LDA gives a (001) superlattice of rock-salt SrO and BaO (1 and 1 cation planes in turn, stress-free) (remark: not checked against measurements) an energy relative to 0.5 rock-salt SrO + 0.5 rock-salt BaO of 99.8 meV per formula unit.